* Zr6AuAg (space group Pm-3): DFT (LDA) D(E) averaged from about 0.2 eV below to about 0.2 eV above E_F 1.208 states/eV per atom
* NbTaSi4 (space group Cm): DFT (r2SCAN) D(E) averaged from about 0.2 eV below to about 0.2 eV above E_F 0.528 states/eV per atom, direction-averaged Drude plasma frequency 4.445 eV, product of resistivity and electron mean free path, averaged over directions 12.92 10⁻¹⁶ Ω m²
* Nb2PdS4Se2 (space group C2/m): rVV10 D(E) averaged from about 0.2 eV below to about 0.2 eV above E_F 0.175 states/eV per atom, G_H 21.34 GPa, Hill Young's modulus E_H 54.99 GPa, ν_H 0.289
* Pt2SSe3 (space group Cm): rSCAN D(E) averaged from about 0.2 eV below to about 0.2 eV above E_F 0.064 states/eV per atom
* Sc6Al2CN (space group Fm-3m), -1.2% uniaxial strain along [111]: DFT (PBEsol) D(E) averaged from about 0.2 eV below to about 0.2 eV above E_F 0.327 states/eV per atom, ΔE vs. the undeformed cell 1.631 meV per atom, uniaxial normal stress (compression negative) -2.540 GPa
* BiLi2Rb (space group R3m): DFT (PBEsol) D(E) averaged from about 0.2 eV below to about 0.2 eV above E_F 0.054 states/eV per atom, G_H 7.09 GPa, Hill Young's modulus E_H 18.42 GPa, elastic constant C11 47.08 GPa, elastic constant C12 7.38 GPa, elastic constant C13 0.87 GPa
* CdZnMg3 (space group Imm2): hybrid DFT (HSE06) D(E) averaged from about 0.2 eV below to about 0.2 eV above E_F 0.266 states/eV per atom
* Ti2C (space group P42/mnm), at the lattice parameters of Zr2C: DFT (LDA) D(E) averaged from about 0.2 eV below to about 0.2 eV above E_F 0.895 states/eV per atom
* NiAl2Si (space group P63/mmc), at the lattice parameters of Mg2NiSi: DFT (r2SCAN) D(E) averaged from about 0.2 eV below to about 0.2 eV above E_F 0.634 states/eV per atom
* Ni3In2Se2 (space group R-3m), -2.25% biaxial strain in the (11-20) plane: DFT (PBEsol) D(E) averaged from about 0.2 eV below to about 0.2 eV above E_F 0.511 states/eV per atom, ΔE vs. the undeformed cell 7.955 meV per atom, half-trace of the in-plane stress tensor (compression negative) -3.507 GPa
* W2S (space group P4/nmm): BEEF-vdW D(E) averaged from about 0.2 eV below to about 0.2 eV above E_F 0.577 states/eV per atom
* Mo2WTa3 (space group P4/mmm): HISS+SOC D(E) averaged from about 0.2 eV below to about 0.2 eV above E_F 0.589 states/eV per atom